Q: What does r²SCAN+rVV10 give for AgCo(SO4)2 (C2/m, No. 12) (no spin)?
A: The rigidity modulus is 40.2 GPa and the Young's modulus (Y) is 102 GPa.

Q: What does r²SCAN+U give for TaVO4 (I41md, No. 109)?
A: The net magnetization is 0.33 μ_B/atom.

Q: What does r²SCAN+U give for the (110) facet of PtCrSbO6 (P42nm, No. 102)?
A: The ionization potential (IP) is 6.94 eV.

Q: What does r²SCAN+rVV10 give for CsLu2Cu3Se5 (Cmcm, No. 63)?
A: The net magnetization is 0.00 μ_B/atom.

Task: estimate the PBEsol+Gutzwiller result for MoRu (Cmmm, No. 65) (bands: pbesol).
Answer: mass enhancement in the Gutzwiller approximation 1.06, Sommerfeld coefficient γ per formula unit in the Gutzwiller approximation 2.6 mJ/(mol K²) and √⟨m_z²⟩ on the most magnetic site (DFT+Gutzwiller) 1.732 μ_B

Task: estimate the HSE06 result for Mg3WO6 (R3).
Answer: net magnetization 0.00 μ_B/atom

Q: What does r²SCAN+U give for SrV4O8 (C2/m)?
A: The density ρ is 3.93 g cm⁻³ and the E_compound − E_competing phases is 86 meV/atom.

Q: What does r²SCAN+U give for Li2MnTeO6 (R3, No. 146)?
A: The rigidity modulus is 118 GPa and the Young's modulus (Y) is 283 GPa.

Q: What does PET-MAD, by classical dynamics at 300 K give for Zn5SeS4 (I-4m2, No. 119) (temperature: 1200)?
A: The linear thermal expansion coefficient at 300 K from molecular dynamics with a universal interatomic potential is 9.2 ppm/K.

Task: estimate the r²SCAN+U result for ferric niobate (FeNbO4) (C2/m, No. 12).
Answer: ΔHf -2.47 eV/atom

Q: What does r²SCAN give for the (0001) surface of Ta2AlC MAX phase (P63/mmc)?
A: The surface energy per unit area is 2.56 J m-2.

Q: What does GW (G0W0 from r²SCAN) give for Al2SnTe (I-42d, No. 122)?
A: The theoretical band gap is 1.82 eV.

Task: estimate the the RPA on the spins' coupling (on r²SCAN+U's orbitals) result for NiAsO3 (P-31m, No. 162).
Answer: E_AFM − EFM (RPA) -8 meV per magnetic atom

Q: What does r²SCAN give for ZrCrAs2 (P-3m1)?
A: The largest atom-resolved magnetic moment is 3.01 μ_B, the magnetic polarization J is 0.00 T, the absolute DOS spin polarization at EF is 0.00 % and the energy of the lowest non-ferromagnetic order relative to the ferromagnetic state is -18 meV per magnetic atom.

Task: estimate the r²SCAN result for LaNi2Sn2 (P4/nmm, No. 129).
Answer: ΔHf -0.57 eV/atom

Q: What does r²SCAN give for MnPd2 (Pnma)?
A: The density ρ is 9.96 g cm⁻³, the E_compound − E_competing phases is -13 meV/atom, the E_coh is 4.26 eV/atom and the density of states at the Fermi level is 0.20 per eV per atom.